Simulation summary

Within PET-OMAD-S (machine-learned potential), CaMgPd2Ga2 in #164 is found to have a lowest optical phonon frequency at Γ (imaginary shown as negative) of 54.68 cm⁻¹.